Q: What does PET-OMAD-S (machine-learned potential) give for BaCu2HfS4 [I222]?
A: The average volume per atom is 23 Å3/atom.

Task: estimate the LDA result for Sc2HfN2 [R-3m].
Answer: enthalpy of formation -1.9 eV per atom

Task: estimate the GGA-PBEsol result for Na2YGaS4 [I-4] (remark: doubtful: it relaxed to a cell whose proportions differ from the given one's by over 8%).
Answer: static dielectric constant κ 8

Q: What does r²SCAN give for Zn3Sn2SiP6 [C2]?
A: The enthalpy of formation is -0.3 eV per atom.

Q: What does GGA-PBEsol give for the strontium calcium hafnium oxide SrCaHf₂O₆ [Imm2]?
A: The average volume per atom is 13 Å3/atom.

Task: estimate the GGA-PBEsol result for Cd₆S₂Te₃Se [P1].
Answer: enthalpy of formation -0.5 eV per atom

Q: What does EAM (force field) give for CoFe8 [I4/mmm]?
A: The elastic modulus C11 is 207.0 GPa, the elastic modulus C12 is 25.22 GPa, the elastic modulus C13 is 110.6 GPa, the elastic modulus C33 is 127.9 GPa and the elastic modulus C44 is 83.82 GPa.

Q: What does r²SCAN give for the sodium calcium magnesium arsenide Na₂CaMgAs₂ [P4̄m2] (remark: doubtful)?
A: The hole effective mass (harmonic mean over directions) is 2.265 m₀.

Q: What does GGA-PBEsol give for the potassium gold iodide K₃AuI₂ [I4/mmm]?
A: The Hill shear modulus is 5.85 GPa, the aggregate Young's modulus Y (VRH) is 15.13 GPa, the elastic modulus C11 is 19.87 GPa, the elastic modulus C12 is 13.61 GPa and the elastic modulus C13 is 3.23 GPa.

Q: What does GGA-PBEsol give for the europium silver gallium germanide EuAg₂GaGe [I4mm] (remark: without LO-TO splitting)?
A: The highest Γ-point phonon frequency is 239 cm-1.

Q: What does GGA-PBEsol give for TaAsO₅ [P4/nmm]?
A: The calculated direct band gap is 3.944 eV.

Q: What does r²SCAN+rVV10 give for LaYO3 [C2/m] (remark: doubtful: the cell and its end members may not have kept one structure)?
A: The Y₂O₃–La₂O₃ mixing energy (C2/m endmembers as reference) is 29.20 meV/atom.